{"formula": "gaseous Co(CH3NC(CH3)NCH2)(Me-amd)", "case": "Me-amd: N,N'-dimethylacetamidinate", "xc": "r2SCAN-D4//ωB97X-D3(BJ)", "remark": "spin-contaminated", "energy of the quintet relative to the triplet [kJ/mol]": 30.5, "energy of the singlet relative to the triplet [kJ/mol]": 11.6}